{"compound": "two-layer pseudowollastonite (calcium metasilicate)", "system": "Pb on the Si site (site 1 of 2), on 1 of 6 sublattice sites", "method": "HSE06", "unit cell dimension a [angstrom]": 11.96, "cell parameter along the b axis [angstrom]": 6.866, "unit cell dimension c [angstrom]": 10.77, "mean distance between the dopant and its 4 nearest neighbours [angstrom]": 2.026, "per-atom volume change ΔV/V0 [%]": 3.317}
{"compound": "RuCuAl3", "space_group": "#107", "method": "r²SCAN", "unit cell dimension a [angstrom]": 3.123, "unit cell dimension c [angstrom]": 13.87, "density [g/cc]": 6.030, "average nearest-neighbor distance ⟨dNN⟩ [angstrom]": 2.555, "minimum distance between any two atoms [angstrom]": 2.538}